* LiP2 (space group C2/m, No. 12): r²SCAN calculated band gap 0.75 eV
* YKO2 (space group R-3m, No. 166): r²SCAN static dielectric constant 13.2
* Na3PO4 (space group P21/m, No. 11): r²SCAN formation energy -2.35 eV/atom [expt.: Na3PO4 (P-421c): formation enthalpy = -1917.4 kJ/mol, or -2.4841 eV/atom (298 K)]
* WLu2O3F6 (space group P3c1, No. 158): HSE calculated band gap 5.78 eV
* LuAgSe2 (space group R-3m): HSE formation energy -1.33 eV/atom
* HgCdAsBr (space group Pmma): HSE calculated least direct gap 1.99 eV
* GaGeTe (space group R-3m, No. 166): r2SCAN+rVV10 energy above competing phases -3 meV/atom
* B2 CdTb: r²SCAN (remark: 4f moments left out) magnetic moment 0.00 μB/atom
* YBC (space group Cmcm): GGA-PBEsol resistivity at 300 K of a square wire 8 nm wide 39.7 μΩ cm
* BaSrNi4P4 (space group P4/mmm): r²SCAN volume 17.6 Å³/atom
* Ti4Li2N5 (space group P-3m1, No. 164): r²SCAN density 4.56 g/cm³, energy above competing phases 25 meV/atom, cohesive energy 5.78 eV/atom, states at Fermi level 0.30 per eV per atom
* SbI3Br2Cl6 (space group P-1, No. 2): r2SCAN+rVV10, an upper bound depth of the polar well 0.0 meV per atom, barrier to reversing the polarisation 0.0 meV per atom